Simulation summary

Q: What does PBEsol give for BaSr2Ti3O9 [P-3m1]?
A: The VRH shear modulus G is 116.4 GPa, the Young's modulus (Voigt–Reuss–Hill average) is 288.4 GPa, the C11 is 341.5 GPa, the C12 is 106.3 GPa and the C13 is 105.0 GPa.

Task: estimate the PET-OMat-S (machine-learned potential) result for cubic LiAg2Ge [Fm-3m].
Answer: VRH shear modulus G 19.17 GPa, Young's modulus (Voigt–Reuss–Hill average) 52.36 GPa, C11 71.03 GPa, C12 61.77 GPa, C44 44.15 GPa and Poisson's ratio ν_H in the Hill approximation 0.365

Q: What does SevenNet-0 (machine-learned potential) give for vacancy-ordered double perovskite Rb2SnCl6?
A: The VRH shear modulus G is 1.36 GPa, the Young's modulus (Voigt–Reuss–Hill average) is 3.83 GPa, the C11 is 10.69 GPa, the C12 is 5.38 GPa, the C44 is 0.84 GPa and the Poisson's ratio ν_H in the Hill approximation is 0.411.

Task: estimate the PET-OMAD-S+D3(BJ) (machine-learned potential) result for orthorhombic CdHg2Zn2Te5 [Imm2].
Answer: VRH shear modulus G 15.13 GPa, Young's modulus (Voigt–Reuss–Hill average) 41.15 GPa, Poisson's ratio ν_H in the Hill approximation 0.360, speed of sound (longitudinal, polycrystalline) 3.152 km s⁻¹, shear sound speed (polycrystalline) 1.475 km s⁻¹ and Debye temperature from elastic wave velocities 158.0 K

Q: What does PET-OMat-S (machine-learned potential) give for monoclinic TiWIn6 [C2/m]?
A: The VRH shear modulus G is 32.26 GPa, the Young's modulus (Voigt–Reuss–Hill average) is 84.81 GPa, the Poisson's ratio ν_H in the Hill approximation is 0.315, the speed of sound (longitudinal, polycrystalline) is 3.629 km s⁻¹, the shear sound speed (polycrystalline) is 1.887 km s⁻¹ and the Debye temperature from elastic wave velocities is 227.6 K.

Task: estimate the EAM (force field) result for monoclinic NiAg4 [C2/m].
Answer: VRH shear modulus G 36.40 GPa, Young's modulus (Voigt–Reuss–Hill average) 98.87 GPa, maximum phonon frequency at Γ (simulation cell) 189.7 1/cm, Poisson's ratio ν_H in the Hill approximation 0.358, speed of sound (longitudinal, polycrystalline) 4.035 km s⁻¹ and shear sound speed (polycrystalline) 1.898 km s⁻¹

Q: What does rigid-ion Morse (force field) give for orthorhombic Sn2SiGeO8 [Pmmm]?
A: The VRH shear modulus G is 124.6 GPa, the Young's modulus (Voigt–Reuss–Hill average) is 318.8 GPa, the maximum phonon frequency at Γ (simulation cell) is 978.4 1/cm, the E − E(Imm2 ordering) is 12.39 meV/atom, the Poisson's ratio ν_H in the Hill approximation is 0.280 and the speed of sound (longitudinal, polycrystalline) is 8.116 km s⁻¹.

Q: What does LDA give for InGaSb2 [P3m1]?
A: The VRH shear modulus G is 26.55 GPa, the Young's modulus (Voigt–Reuss–Hill average) is 67.66 GPa, the C11 is 86.89 GPa, the C12 is 34.00 GPa, the C13 is 25.21 GPa and the C33 is 107.0 GPa.